Simulation summary

[r²SCAN molecular dynamics] clean MgO(100) surface, recoil ejection of Mg from the surface, kick along the outward normal to the Mg atom, which has 5 Mg-O bonds to the surface and lies 0.04 Å below the highest atom, 1.41 nm² cell at 0 K, one trajectory after a recoil of 12.64 eV: net upward shift of the magnesium atom 62.32 fs into the trajectory = 3.52 angstrom, net upward shift of the magnesium atom 86.32 fs into the trajectory = 4.03 angstrom